With AM05, we obtain for MgPd2Ag (space group P4/mmm) a density of electronic states g(E) within roughly 0.2 eV on either side of the Fermi level of 0.345 states/eV per atom, an average electron speed at the Fermi level of 6.452 10⁵ m/s, a Hill shear modulus of 43.86 GPa, a Hill-averaged Young's modulus of 118.2 GPa, a single-crystal elastic constant C11 of 174.5 GPa and a single-crystal elastic constant C12 of 85.00 GPa.
With BLYP, we obtain for SiC (space group No. 115) ((001)-plane biaxial strain: +0.5%) a density of electronic states g(E) within roughly 0.2 eV on either side of the Fermi level of 0.273 states/eV per atom.
Calculations on Sb2InSn (space group P4/mmm) (-3% biaxial strain in the (001) plane) with HISS (remark: doubtful: the k-mesh, or the interpolation on it, may be too coarse) yield a density of electronic states g(E) within roughly 0.2 eV on either side of the Fermi level of 0.421 states/eV per atom and an average electron speed at the Fermi level of 9.634 10⁵ m/s.
Calculations on TiTaCo2Al4 (space group No. 25) ((010)-plane biaxial strain: +0.75%) with DFT-r2SCAN yield a density of electronic states g(E) within roughly 0.2 eV on either side of the Fermi level of 0.366 states/eV per atom, a ΔE vs. the undeformed cell of 1.342 meV atom⁻¹ and a ⟨σ_∥⟩ (tension positive) of 2.107 GPa.